Computed values

Task: estimate the r2SCAN+rVV10 result for MoSb (space group P4/nmm, #129).
Answer: small-sphere absorption in water over the 400–700 nm range 8.2 μm²/μm³ and small-sphere absorption in water over the 700–1350 nm range 2.5 μm²/μm³

Task: estimate the r2SCAN result for Sr$_3$Ag$_2$Zn$_2$ (space group C2/m, #12).
Answer: small-sphere absorption in water over the 400–700 nm range 39 μm²/μm³ and small-sphere absorption in water over the 700–1350 nm range 5.9 μm²/μm³

Task: estimate the r2SCAN result for Ca2RhPtSn4 (space group Amm2).
Answer: small-sphere absorption in water over the 400–700 nm range 16 μm²/μm³ and small-sphere absorption in water over the 700–1350 nm range 7.5 μm²/μm³

Q: What does r2SCAN give for TiV$_2$C$_3$ (space group C2/m, #12)?
A: The small-sphere absorption in water over the 400–700 nm range is 11 μm²/μm³ and the small-sphere absorption in water over the 700–1350 nm range is 7.5 μm²/μm³.

Q: What does r2SCAN give for Sc3AsTe2 (space group C2/c)?
A: The small-sphere absorption in water over the 400–700 nm range is 11 μm²/μm³ and the small-sphere absorption in water over the 700–1350 nm range is 15 μm²/μm³.

Q: What does r2SCAN give for YFe$_4$B (space group P6/mmm, #191)?
A: The small-sphere absorption in water over the 400–700 nm range is 15 μm²/μm³ and the small-sphere absorption in water over the 700–1350 nm range is 4.5 μm²/μm³.

Q: What does r2SCAN give for Sc$_6$Au$_2$ON (space group Fm$\bar{3}$m, #225)?
A: The small-sphere absorption in water over the 400–700 nm range is 21 μm²/μm³ and the small-sphere absorption in water over the 700–1350 nm range is 6.4 μm²/μm³.

Task: estimate the r2SCAN+rVV10 result for SiTe (space group P-3m1).
Answer: small-sphere absorption in water over the 400–700 nm range 9.7 μm²/μm³ and small-sphere absorption in water over the 700–1350 nm range 2.3 μm²/μm³

Q: What does r2SCAN give for Rh$_3$IrZn$_2$ (space group P4/mmm, #123)?
A: The small-sphere absorption in water over the 400–700 nm range is 11 μm²/μm³ and the small-sphere absorption in water over the 700–1350 nm range is 2.8 μm²/μm³.

Task: estimate the r2SCAN+rVV10 result for Ba2Ni (space group P63mc).
Answer: small-sphere absorption in water over the 400–700 nm range 26 μm²/μm³ and small-sphere absorption in water over the 700–1350 nm range 8.7 μm²/μm³

Q: What does r2SCAN give for Sr2ZnGa (space group Fm-3m)?
A: The small-sphere absorption in water over the 400–700 nm range is 28 μm²/μm³ and the small-sphere absorption in water over the 700–1350 nm range is 7.2 μm²/μm³.

Task: estimate the r2SCAN result for BaPt$_2$Al$_9$ (space group I4$_1$/amd, #141).
Answer: small-sphere absorption in water over the 400–700 nm range 11 μm²/μm³ and small-sphere absorption in water over the 700–1350 nm range 3.2 μm²/μm³